Computed values

HSE06 + SOC predicts that thorium arsenide (ThAs2) (Pnma) has an intrinsic carrier concentration at 300 K of 9e+19 cm^-3, an intrinsic carrier concentration at 600 K of 1.1e+20 cm^-3 and an intrinsic carrier concentration at 900 K of 1.5e+20 cm^-3.
HSE06 + SOC predicts that electrons in Gd2S3-type Sc2O3 (Pnma) has a maximum S²σ/τ at 300 K of 3.7 ×10¹⁰ W/(m K² s), a maximum S²σ/τ at 600 K of 10 ×10¹⁰ W/(m K² s) and a maximum S²σ/τ at 900 K of 17 ×10¹⁰ W/(m K² s).
DFT-HSE06 predicts that the Ge 3d5/2 photoelectron line of scandium germanide (ScGe) (Cmcm) has a binding energy EB (EF = 0) of 28.51 eV.
HSE06 + SOC predicts that LaAlGe (I41md) has an intrinsic σ/τ along the a axis at 300 K of 40 ×10¹⁸ per Ω m s, an intrinsic σ/τ along the a axis at 600 K of 55 ×10¹⁸ per Ω m s, an intrinsic σ/τ along the a axis at 900 K of 75 ×10¹⁸ per Ω m s, a σc/τ (undoped, 300 K) of 25 ×10¹⁸ per Ω m s, a σc/τ (undoped, 600 K) of 35 ×10¹⁸ per Ω m s and a σc/τ (undoped, 900 K) of 49 ×10¹⁸ per Ω m s.
DFT-r2SCAN predicts that tin molybdenum oxide (SnMoO4) (I4_1md) has a mean phonon frequency ⟨ω⟩ for Sn atoms of 207 cm-1, a mean phonon frequency ⟨ω⟩ for Mo atoms of 241 cm-1 and a mean phonon frequency ⟨ω⟩ for O atoms of 444 cm-1.
r2SCAN + SOC predicts that n-type conduction in Sr2(O2)F2 (C2/m) has an absolute Seebeck coefficient S(T = 300 K) at doping level N = 1e+18 cm⁻³ of -625 μV/K, an absolute Seebeck coefficient S(T = 300 K) at doping level N = 1e+19 cm⁻³ of -428 μV/K, an absolute Seebeck coefficient S(T = 300 K) at doping level N = 1e+20 cm⁻³ of -238 μV/K and an absolute Seebeck coefficient S(T = 300 K) at doping level N = 1e+21 cm⁻³ of -94 μV/K.
r2SCAN and HSE06 gives Ba6Y2PtRu3O18 (P3m1) a largest thin-film piezoelectric coefficient e31,f of 0.09 C/m² and a max. energy harvesting FoM of 0.04 GPa.
r2SCAN+rVV10 predicts that Ge2Se3 (R-3m) has a vibrational free energy at 50 K of 24 meV/atom, a vibrational free energy at 100 K of 19 meV/atom, a vibrational free energy at 200 K of -5 meV/atom, a vibrational free energy at 298 K of -39 meV/atom, a vibrational free energy at 600 K of -190 meV/atom and a vibrational free energy at 1000 K of -450 meV/atom.
DFT-r2SCAN gives Ba2NdNbO6 (C2/m) (remark: without LO-TO splitting) a maximum zone-center phonon frequency (no LO-TO splitting) of 778 cm-1.
r2SCAN+U+rVV10 predicts that MoO(PO4) (P4/n) (at a temperature of 300 K) has a lattice thermal conductivity along the a axis of 13 W/(m K), a κL,b of 13 W/(m K) and a κL,c of 5.8 W/(m K).
DFT-r2SCAN gives potassium lithium thulium fluoride (KLiTmF5) (P2_1/c) an RMS atomic displacement (K, a axis, 298 K) of 0.112 Å, a b-axis RMS displacement of K at 298 K of 0.112 Å, a r.m.s. amplitude of thermal vibration of K along the c-axis at T = 298 K of 0.114 Å, an RMS atomic displacement (Li, a axis, 298 K) of 0.122 Å, a b-axis RMS displacement of Li at 298 K of 0.119 Å and a r.m.s. amplitude of thermal vibration of Li along the c-axis at T = 298 K of 0.124 Å.
DFT-r2SCAN gives La6ZnGe2S14 (P3) a C11 of 101 GPa, a C12 of 44.1 GPa, a C13 of 46.7 GPa, a C33 of 95.0 GPa, a C44 of 36.7 GPa and a C14 of -3.4 GPa.